Computed values

We ran r2SCAN on lithium aluminum telluride (LiAlTe₂) (No. 122) and found that its static dielectric constant ε_0 is 7.7.